Crystal  Symmetry  Theory  Minimum distance from Li to its nearest neighbors [Å]  First-shell Li bond distance (max.) [Å]
Li₂PbGeS₃Se  Cm  r2SCAN  2.432  2.583
ordered K₀.₄Li₀.₆I  C2/m  HSE06  2.734  3.101